Q: What does PBE0-D3(BJ) on r2SCAN+rVV10 geometries give for the reaction P-O + H2O → P-OH + H-O of one molecule with one P-O bond in P2O5-SiO2 glass with an atomic ratio Si:P of 8:1 (model composition Si$_{32}$P$_4$O$_{74}$) (for the bond with the lowest-lying transition state identified) (remark: barely checked against measurements; the glass is a bond-switching model; probably about 0.2 eV too low, to judge by coupled cluster on molecules; a higher saddle may lie on the way; the H passes by way of another atom)?
A: The E$_{act}$ with respect to the molecule's most favorable state next to the bond is 1.32 eV.

Task: estimate the r2SCAN+rVV10 result for the reaction PH2(tBu) → PH(tBu)* + H* (PH2(tBu) = (tert-butyl)phosphine) on bare Si0.5Ge0.5(100), with buckled dimers (p(2×2)) (1.22 nm² cell) (remark: this method missed its lab check on barriers; a lower path may exist; one random arrangement of the alloy).
Answer: transition-state energy relative to the adsorbed state 0.87 eV and E$_{TS}$ relative to the separated reactants -0.92 eV

Task: estimate the ωB97M-V//r2SCAN+rVV10 result for the reaction O-H* + Hf(MeCp)2Me2 → O-Hf(MeCp)2Me* + CH4 (Hf(MeCp)2Me2 = dimethylbis(methylcyclopentadienyl)hafnium) on amorphous SiO$_2$ surface bearing 4.1 OH groups per nm² (1.45 nm² supercell) (remark: r2SCAN+rVV10 missed its lab check on barriers; one patch of a glass that a learned potential made; the slab has a lower form).
Answer: transition-state energy relative to the adsorbed state 0.65 eV and E$_{TS}$ relative to the separated reactants -0.46 eV

Q: What does HSE06-D3(BJ)//r2SCAN+rVV10 give for the etch step (*Si)2GeCl2 + HCl(g) → (*Si)GeCl3 + *SiH (HCl breaking the Ge-Si back bond; once the site has reacted with 1 Cl2; Ge in place of the reacting Si atom) on Si(100)-(2×1) surface with every surface dimer terminated by one Cl per atom (1.18 nm² surface cell) (remark: r2SCAN+rVV10 missed its lab check on barriers; a lower path may exist; includes the strain of a crowded layer)?
A: The intrinsic barrier from the adsorbed state is 1.72 eV, the transition state energy with respect to the separated reactants is 1.44 eV and the reverse barrier is 2.10 eV.

Q: What does rev-vdW-DF2//r2SCAN+rVV10 give for the reaction N-H* + MoO2Cl2 → N-MoO2Cl* + HCl (first ligand exchange) on AlN(10$\bar{1}$0) fully covered by NH$_2$ on the top Al sites and H on the top N sites, one per site (0.93 nm² surface cell) (remark: r2SCAN+rVV10 missed its lab check on barriers; a lower path may exist)?
A: The forward reaction barrier from the adsorbed state is 0.57 eV, the E$_{TS}$ relative to separated reactants is -0.79 eV, the reverse barrier from the adsorbed products is 0.53 eV and the max(E$_j$ − E$_i$) over all states i and later states j of the reaction path, including the desorbed state is 1.29 eV.

Task: estimate the rev-vdW-DF2//r2SCAN+rVV10 result for the reaction Hf(NO3)4 → Hf(NO3)3* + NO3* on amorphous Al2O3 with 7.2 OH per nm² (1.11 nm² cell) (remark: r2SCAN+rVV10 missed its lab check on barriers; a lower path may exist; includes a surface proton's move; one patch of a glass that a learned potential made; other bonds change too; the slab has a lower form).
Answer: transition-state energy relative to the adsorbed state 1.71 eV

Task: estimate the RPBE//r2SCAN+rVV10 result for the reaction PH2* → PH* + H* (decomposition of an adsorbed fragment; the group's H moves to a surface Ge atom that is two bonds from its site, and its P atom bonds to a surface Ge atom that is two bonds from its site) at the two atoms of one dimer (Ge-PH2 and Ge-H) on otherwise bare Ge(001)-(2×1) strained −1.5% in plane (2.48 nm² surface cell) (remark: r2SCAN+rVV10 missed its lab check on barriers; a state with two lone dangling bonds may have a lower, spin-polarized form; its electronic state is in doubt; the path was followed in a higher electronic state).
Answer: barrier height 1.36 eV and reverse barrier 0.60 eV

Task: estimate the rev-vdW-DF2//r2SCAN+rVV10 result for the reaction H* + H* → H2(g) (recombinative desorption) at neighbouring atoms of two dimers in one row (Ge-H and Ge-H) on otherwise clean germanium(001)-2×1 with one carbon atom bonded to the first atom as its dimer partner (2.56 nm² surface cell) (remark: r2SCAN+rVV10 missed its lab check on barriers; a spin crossing wasn't calculated; its electronic state is in doubt).
Answer: barrier height 1.38 eV

Task: estimate the r2SCAN+rVV10 result for the reaction [C4H9O3P]H* + HfCl4 → [C4H9O3P]HfCl3* + HCl at a full inhibitor layer of butylphosphonic acid (bound by BuPO3H2 → PC4H10O3* + ½ H2; 5.6 per nm²) on bare TiN(100) surface (1.78 nm² supercell) (remark: not checked against measurements; from a constrained structure, not a true saddle; its electronic state is in doubt).
Answer: transition-state energy relative to the adsorbed state 4.98 eV

Task: estimate the r2SCAN+rVV10 result for the reaction HfCp2Me2 → Hf(C5H5)2Me* + Me* (HfCp2Me2 = bis(cyclopentadienyl)dimethylhafnium) on amorphous TiO$_2$ surface bearing 4.1 OH groups per nm² (1.46 nm² supercell) (remark: this method missed its lab check on barriers; a lower path may exist; one patch of a glass that a learned potential made).
Answer: transition-state energy relative to the adsorbed state 0.53 eV and E$_{TS}$ relative to the separated reactants -0.57 eV

Task: estimate the r2SCAN+rVV10 result for the reaction Mo(cht)(CO)3 → Mo(cht)(CO)2* + CO (Mo(cht)(CO)3 = tricarbonyl(cycloheptatriene)molybdenum) on β-Si$_3$N$_4$(0001) with surface group densities of 6.0 nm⁻² (OH) and 6.0 nm⁻² (NH) (1.50 nm² supercell) (remark: this method missed its lab check on barriers; a higher saddle may lie on the way; the slab has a lower form).
Answer: transition-state energy relative to the adsorbed state 1.49 eV and E$_{TS}$ relative to the separated reactants 0.66 eV

Q: What does RPBE//r2SCAN+rVV10 give for the reaction O-TaCl4* + H2O → O-TaCl3(OH)* + HCl (co-reactant's ligand exchange; following O-H* + TaCl5 → O-TaCl4* + HCl; the grafted Ta is bonded to one O and one OH of the surface) on amorphous InGaZnO4 with 6.9 OH per nm² (1.16 nm² cell) (remark: r2SCAN+rVV10 missed its lab check on barriers; a higher saddle may lie on the way; one patch of a glass that a learned potential made; other bonds change too)?
A: The forward reaction barrier from the adsorbed state is 0.45 eV and the max(E$_j$ − E$_i$) over all states i and later states j of the reaction path, including the desorbed state is 0.54 eV.